DFT results

r²SCAN gives an O atom (bonded to 1 In, 1 Ga and 1 Zn; to 1 In, 1 Ga and 2 Zn without the defect; 3.15 Å from the defect) at interstitial H (charge -1; as a hydroxyl; nearest metals Zn at 2.4 Å, Zn at 2.4 Å, Zn at 2.4 Å, Zn at 2.9 Å and Zn at 3.0 Å) in InGaZnO4 (amorphous) (remark: such values missed their lab check; a learned potential made the glass; metals trap two of the electrons, and in HSE06 such forms are almost never as stable as charge +1; includes a lasting rearrangement of the glass) a C_Q(¹⁷O) of 4.90 MHz and an asymmetry parameter η of the electric field gradient tensor of 0.22. LAK on r2SCAN geometries predicts that an O atom (bonded to 2 Ga and 1 Zn; 2.59 Å from the defect) at interstitial H (charge -1; as H on metal; nearest metals Zn at 1.6 Å, In at 2.1 Å, Zn at 2.5 Å, Ga at 2.5 Å and Zn at 3.2 Å) in amorphous InGaZnO_x (In/Ga/Zn molar ratio 2/1/2) (remark: such values missed their lab check; a learned potential made the glass; usually not the lowest form at this charge; includes a lasting rearrangement of the glass) has a C_Q(¹⁷O) of 5.36 MHz. HSE06 on r2SCAN geometries gives an O atom (neighbours Zn at 1.99 Å (which has 4 O), In at 2.07 Å (5 O), In at 2.24 Å (6 O); 2.63 Å from the defect) at interstitial H (charge -1; as H on metal; nearest metals In at 1.7 Å, In at 2.1 Å, Zn at 2.5 Å, In at 3.2 Å and In at 3.4 Å) in amorphous InGaZnO_x (In/Ga/Zn molar ratio 2/1/1) (remark: such values missed their lab check; a learned potential made the glass; usually not the lowest form at this charge; includes a lasting rearrangement of the glass) a C_Q(¹⁷O) of -3.03 MHz and an asymmetry parameter η of the electric field gradient tensor of 0.77. LAK on r2SCAN geometries predicts that an O atom (bonded to 2 In, 1 Ga and 1 Zn; 3.61 Å from the defect) at interstitial H (charge -1; as a hydroxyl; nearest metals Zn at 2.3 Å, Zn at 2.4 Å, Ga at 2.7 Å, Zn at 2.7 Å and Ga at 2.7 Å) in amorphous InGaZnO_x (In/Ga/Zn molar ratio 2/2/1) (remark: such values missed their lab check; a learned potential made the glass; the structure isn't a minimum in HSE06; metals trap two of the electrons, and in HSE06 such forms are almost never as stable as charge +1) has a C_Q(¹⁷O) of -1.74 MHz.